Calculations on O in place of one N atom in the top plane of the TiN(100) surface with RPBE on rescaled rev-vdW-DF2 geometries (remark: the same calculation in rev-vdW-DF2 missed its lab check on pure metals) yield a substitution energy (O taken from gaseous H2O minus H2, N returned to gaseous NH3 minus 3/2 H2) of -0.59 eV.
With PBEsol ΔSCF on r2SCAN+rVV10 geometries, we obtain for a C atom (in a molecule with no bond to the surface; bonded to 2 H, C and Ga; one of 3 alike) of intact adsorbed GaEt3 on non-crystalline SiO2 carrying 4.1 Si-CH3 terminations per nm² of surface (surface concentration Γ = 0.69 nm⁻²) (remark: not checked against measurements; one small patch, and a learned potential made the glass) a core-level C 1s binding-energy shift (relative to C bonded to 2 H, C and Ga in gaseous GaEt3) of -1.40 eV.
With HSE06-D3(BJ)//r2SCAN+rVV10, we obtain for a neutral C atom on Ge's site in clean germanium (001) surface with a 2×1 reconstruction (in-plane supercell area 1.28 nm²) (remark: r2SCAN+rVV10 missed its lab check) a segregation energy from the ninth atomic layer to the top atomic layer (negative if favourable) of -0.46 eV, a segregation energy from the ninth atomic layer to the second atomic layer (negative if favourable) of -0.25 eV, a segregation energy from the ninth atomic layer to the third atomic layer (between the dimer rows) (negative if favourable) of 0.31 eV, a segregation energy from the ninth atomic layer to the third atomic layer (under a dimer row) (negative if favourable) of -0.60 eV, a segregation energy from the ninth atomic layer to the fourth atomic layer (between the dimer rows) (negative if favourable) of 0.25 eV and a segregation energy from the ninth atomic layer to the fourth atomic layer (under a dimer row) (negative if favourable) of -0.55 eV.
Calculations on interstitial H near the a-Al2O3/a-InGa3Zn2O8 interface (1.3 Å from interface 2 in a-InGa3Zn2O8, bonded to 1 O for q = +1 and to 1 Ga + 1 In for q = -1) with HISS (remark: one site in one model; shallow levels aren't counted) yield a stable charge across the gap of amorphous InGa3Zn2O8 of 1 e.
Calculations on the aqueous cleavage of the Si-Si bond of SiH(OH)-SiH2 in the ring SiH(OH)(SiH2)3 (a cluster model of amorphous silicon) by water (in neat water with 3 additional explicit waters, direct route without adduct formation) with ωB97M-V/C-PCM//B3LYP-D4 (remark: this method missed its lab check) yield a Gibbs energy of the reactant complex relative to the separated reactants (25 °C) of 17.1 kJ/mol, a Gibbs energy of the first transition state relative to the separated reactants (Si-O forms, Si-Si breaks and H transfer, 25 °C) of 67.8 kJ/mol, a Gibbs energy of the intermediate relative to the separated reactants (with the bond broken and a new group on the center, 25 °C) of 34.4 kJ/mol, a Gibbs energy of the second transition state relative to the separated reactants (2 H transfers, 25 °C) of 38.5 kJ/mol and a Gibbs energy of the product complex relative to the separated reactants (25 °C) of -124.5 kJ/mol.
Calculations on tetragonal (P42/nmc) ZrO2 with La on 12.5% of the cation sites and compensating vacancies on 3.12% of the O sites (clamped to the polar phase's (111) plane at -2% biaxial strain, in its own lowest orientation, one quasi-random Zr28La4O62 cell) with r2SCAN+rVV10 (remark: this method missed its lab check; the tetragonal cell is distorted, and is tetragonal only on average) yield a mean static permittivity (at fixed strain) of 34.1, a static permittivity normal to the film (at fixed strain, with its fourfold axis at about 55° to the film's normal) of 40.6, a lowest principal static permittivity (at fixed strain) of 22.6, a middle principal static permittivity (at fixed strain) of 31.3 and a highest principal static permittivity (at fixed strain) of 48.6.
With r²SCAN, we obtain for substitutional Cl on Al sites at the RuAl(110)/3C-SiC(111) interface (Si-terminated SiC) (substituting for Al 0.7 Å from the interface plane, one solute atom per 1.64 nm², matched at 13:20 surface cells, rotated by 16.1°, SiC strained by 0.8% and -1.3%) (remark: not checked against measurements; an idealized interface, with no sites tried inside the SiC; the host has moments that may be an artifact) a segregation energy from a substitutional site in bulk RuAl (negative if bound) of -1.63 eV.
With HSE06, we obtain for interstitial O in amorphous InGaZnO4 (at a site where it rests at charge 0 as a peroxide ion, with O bonded to Ga at 1.88 Å, Zn at 2.07 Å, and O bonded to Zn at 2.00 Å, Zn at 2.22 Å) (remark: a learned potential made the glass; not checked against measurements, and a related check on crystals missed; the RPA puts such levels lower in energy; one site in one model; includes a lasting rearrangement of the glass) a transition level below conduction band (0/-2) of 1.06 eV.